Simulation summary

Calculations on RuRhPt2 (P4mm) with r²SCAN yield a stiffness coefficient c11 of 535 GPa, a stiffness coefficient c12 of 140 GPa, a stiffness coefficient c13 of 206 GPa, a stiffness coefficient c33 of 428 GPa, a stiffness coefficient c44 of 129 GPa and a stiffness coefficient c66 of 114 GPa.